{"formula": "Y3GaO6", "sg": "Cmc2_1", "case": "under an applied pressure of 5 GPa", "xc": "DFT-r2SCAN", "strong optical absorption onset E_onset at 10 μm⁻¹ [eV]": 5.433, "589 nm reflectivity [%]": 11.10, "real part of the complex refractive index at 589 nm": 1.999, "extinction coefficient k at 589 nm": 0.000, "real part of the complex refractive index at 193 nm": 2.522, "extinction coefficient k at 193 nm": 0.531}
{"formula": "Y2SiCrO8", "sg": "I-4", "xc": "DFT-PBEsol", "strong optical absorption onset E_onset at 10 μm⁻¹ [eV]": 2.030, "589 nm reflectivity [%]": 22.86, "real part of the complex refractive index at 589 nm": 2.709, "extinction coefficient k at 589 nm": 0.540, "real part of the complex refractive index at 193 nm": 2.390, "extinction coefficient k at 193 nm": 0.853}
{"formula": "Ba2LaAcO4Br2", "sg": "Amm2", "case": "at the lattice parameters of Ba2LaAcO4I2", "xc": "DFT-HSE06", "strong optical absorption onset E_onset at 10 μm⁻¹ [eV]": 5.557, "589 nm reflectivity [%]": 8.971, "real part of the complex refractive index at 589 nm": 1.855, "extinction coefficient k at 589 nm": 0.000, "real part of the complex refractive index at 193 nm": 2.471, "extinction coefficient k at 193 nm": 0.438}
{"formula": "Sr3WS6", "sg": "C2/m", "xc": "evGW@r²SCAN", "strong optical absorption onset E_onset at 10 μm⁻¹ [eV]": 1.838, "589 nm reflectivity [%]": 42.12, "real part of the complex refractive index at 589 nm": 4.028, "extinction coefficient k at 589 nm": 1.599, "real part of the complex refractive index at 193 nm": 2.501, "extinction coefficient k at 193 nm": 1.217}
{"formula": "InGaS2Se", "sg": "Cmc2_1", "xc": "TASK", "strong optical absorption onset E_onset at 10 μm⁻¹ [eV]": 3.520, "589 nm reflectivity [%]": 18.76, "real part of the complex refractive index at 589 nm": 2.528, "extinction coefficient k at 589 nm": 0.000, "real part of the complex refractive index at 193 nm": 2.692, "extinction coefficient k at 193 nm": 1.289}
{"formula": "Pb3CdSe4", "sg": "Amm2", "case": "under an applied pressure of 1 GPa", "xc": "TASK", "strong optical absorption onset E_onset at 10 μm⁻¹ [eV]": 2.333, "589 nm reflectivity [%]": 36.59, "real part of the complex refractive index at 589 nm": 4.058, "real part of the complex refractive index at 193 nm": 1.170, "extinction coefficient k at 193 nm": 1.983}
{"formula": "ordered Mg0.5Zn0.5GaAlO4", "sg": "Imm2", "case": "-0.5% isotropic strain within the (001) plane", "xc": "mTASK", "strong optical absorption onset E_onset at 10 μm⁻¹ [eV]": 6.660, "589 nm reflectivity [%]": 6.252, "real part of the complex refractive index at 589 nm": 1.667, "extinction coefficient k at 589 nm": 0.000, "real part of the complex refractive index at 193 nm": 1.876, "extinction coefficient k at 193 nm": 0.124}
{"formula": "Cd2BiSbO6", "sg": "R-3", "xc": "B3PW91", "strong optical absorption onset E_onset at 10 μm⁻¹ [eV]": 4.200, "589 nm reflectivity [%]": 13.68, "real part of the complex refractive index at 589 nm": 2.174, "extinction coefficient k at 589 nm": 0.000, "real part of the complex refractive index at 193 nm": 2.179, "extinction coefficient k at 193 nm": 0.829}
{"formula": "CuAu-ordered copper indium sulfide", "sg": "P-4m2", "case": "ε = +1% along [110], all other strain components zero", "xc": "DFT-HSE06", "strong optical absorption onset E_onset at 10 μm⁻¹ [eV]": 2.854, "589 nm reflectivity [%]": 20.09, "real part of the complex refractive index at 589 nm": 2.610, "extinction coefficient k at 589 nm": 0.177, "real part of the complex refractive index at 193 nm": 2.418, "extinction coefficient k at 193 nm": 1.413, "experimental value": "unstrained CuInS2 (chalcopyrite, I-42d): refractive index = 2.6"}
{"formula": "ZnPbHg6Se8", "sg": "Pm", "xc": "GAM", "strong optical absorption onset E_onset at 10 μm⁻¹ [eV]": 1.589, "589 nm reflectivity [%]": 30.80, "real part of the complex refractive index at 589 nm": 3.219, "extinction coefficient k at 589 nm": 0.898, "real part of the complex refractive index at 193 nm": 1.865, "extinction coefficient k at 193 nm": 1.782}
{"formula": "ordered RbTe0.75Se0.25", "sg": "Pm", "case": "at the lattice parameters of Cs4Te3Se", "xc": "DFT-HSE06", "strong optical absorption onset E_onset at 10 μm⁻¹ [eV]": 2.284, "589 nm reflectivity [%]": 19.22, "real part of the complex refractive index at 589 nm": 2.557, "extinction coefficient k at 589 nm": 0.092, "real part of the complex refractive index at 193 nm": 1.701, "extinction coefficient k at 193 nm": 1.521}
{"formula": "Ga2SeSTe", "sg": "Cc", "case": "+3% shear, axes [010] and [001]", "xc": "DFT-r2SCAN", "strong optical absorption onset E_onset at 10 μm⁻¹ [eV]": 2.856, "589 nm reflectivity [%]": 23.66, "real part of the complex refractive index at 589 nm": 2.894, "extinction coefficient k at 589 nm": 0.000, "real part of the complex refractive index at 193 nm": 1.988, "extinction coefficient k at 193 nm": 1.979}
{"formula": "K2AuAgTe2", "sg": "C2/m", "xc": "DFT-HSE06", "strong optical absorption onset E_onset at 10 μm⁻¹ [eV]": 2.426, "589 nm reflectivity [%]": 23.28, "real part of the complex refractive index at 589 nm": 2.865, "extinction coefficient k at 589 nm": 0.030, "real part of the complex refractive index at 193 nm": 1.380, "extinction coefficient k at 193 nm": 1.599}
{"formula": "Ag2CdSnTe4", "sg": "I-42m", "case": "ε = +2% along [001], all other strain components zero", "xc": "DFT-r2SCAN", "strong optical absorption onset E_onset at 10 μm⁻¹ [eV]": 1.139, "589 nm reflectivity [%]": 25.93, "real part of the complex refractive index at 589 nm": 2.872, "extinction coefficient k at 589 nm": 0.719, "real part of the complex refractive index at 193 nm": 1.501, "extinction coefficient k at 193 nm": 2.062}
{"formula": "lead(II) selenide", "sg": "I4/mmm", "xc": "OFR2", "strong optical absorption onset E_onset at 10 μm⁻¹ [eV]": 1.529, "589 nm reflectivity [%]": 48.72, "real part of the complex refractive index at 589 nm": 5.189, "extinction coefficient k at 589 nm": 1.474, "real part of the complex refractive index at 193 nm": 1.245, "extinction coefficient k at 193 nm": 1.128, "experimental value": "PbSe (rock-salt, Fm-3m): refractive index = 4.85 (near infrared)"}
{"formula": "CaSbO3", "sg": "R-3", "case": "at the lattice parameters of CaBiO3", "xc": "DFT-PBEsol", "strong optical absorption onset E_onset at 10 μm⁻¹ [eV]": 1.817, "589 nm reflectivity [%]": 28.86, "real part of the complex refractive index at 589 nm": 2.821, "extinction coefficient k at 589 nm": 1.123, "real part of the complex refractive index at 193 nm": 1.749, "extinction coefficient k at 193 nm": 1.081}
{"formula": "Ti2PtNiSi2", "sg": "R3m", "case": "ε_[11-20] = -1.2%, uniaxial", "xc": "DFT-r2SCAN", "strong optical absorption onset E_onset at 10 μm⁻¹ [eV]": 1.592, "589 nm reflectivity [%]": 54.75, "real part of the complex refractive index at 589 nm": 5.812, "extinction coefficient k at 589 nm": 2.230, "real part of the complex refractive index at 193 nm": 2.037, "extinction coefficient k at 193 nm": 2.355}
{"formula": "BaCdO2", "sg": "P4/nmm", "xc": "DFT-r2SCAN", "strong optical absorption onset E_onset at 10 μm⁻¹ [eV]": 3.231, "589 nm reflectivity [%]": 14.94, "real part of the complex refractive index at 589 nm": 2.260, "extinction coefficient k at 589 nm": 0.002, "real part of the complex refractive index at 193 nm": 2.162, "extinction coefficient k at 193 nm": 1.211}
{"formula": "Si2PN3", "sg": "P2_1", "xc": "DFT-PBEsol", "strong optical absorption onset E_onset at 10 μm⁻¹ [eV]": 2.634, "589 nm reflectivity [%]": 27.98, "real part of the complex refractive index at 589 nm": 3.246, "extinction coefficient k at 589 nm": 0.004, "real part of the complex refractive index at 193 nm": 2.384, "extinction coefficient k at 193 nm": 1.982}
{"formula": "AlSCl", "sg": "R3m", "case": "ε_[11-20] = +1.6%, uniaxial", "xc": "HSE06+D3", "strong optical absorption onset E_onset at 10 μm⁻¹ [eV]": 6.023, "589 nm reflectivity [%]": 9.995, "real part of the complex refractive index at 589 nm": 1.925, "extinction coefficient k at 589 nm": 0.000, "real part of the complex refractive index at 193 nm": 2.692, "extinction coefficient k at 193 nm": 0.287}
{"formula": "RbICl6", "sg": "R-3m", "xc": "DFT-PBEsol", "strong optical absorption onset E_onset at 10 μm⁻¹ [eV]": 2.039, "real part of the complex refractive index at 589 nm": 3.654, "real part of the complex refractive index at 193 nm": 1.266, "extinction coefficient k at 193 nm": 0.000}
{"formula": "LaInS3", "sg": "Cmc2_1", "xc": "r²SCAN+D3(BJ)", "strong optical absorption onset E_onset at 10 μm⁻¹ [eV]": 3.295, "589 nm reflectivity [%]": 20.14, "real part of the complex refractive index at 589 nm": 2.629, "extinction coefficient k at 589 nm": 0.008, "real part of the complex refractive index at 193 nm": 2.167, "extinction coefficient k at 193 nm": 1.389}
{"formula": "MgPb3Se3Te", "sg": "Pmm2", "xc": "N12", "strong optical absorption onset E_onset at 10 μm⁻¹ [eV]": 1.446, "589 nm reflectivity [%]": 54.73, "real part of the complex refractive index at 589 nm": 5.872, "extinction coefficient k at 589 nm": 2.159, "real part of the complex refractive index at 193 nm": 1.335, "extinction coefficient k at 193 nm": 1.644}
{"formula": "CsMg3ZnPAs2", "sg": "Pmm2", "case": "-1% biaxial strain in the (010) plane", "xc": "r²SCAN+rVV10", "strong optical absorption onset E_onset at 10 μm⁻¹ [eV]": 2.698, "589 nm reflectivity [%]": 27.53, "real part of the complex refractive index at 589 nm": 3.201, "extinction coefficient k at 589 nm": 0.142, "real part of the complex refractive index at 193 nm": 1.183, "extinction coefficient k at 193 nm": 2.120}